Computed values

With HSE06, we obtain for antifluorite lithium oxide(311) surface (film thickness 9.7 Å) an electron affinity χ of 1.20 eV.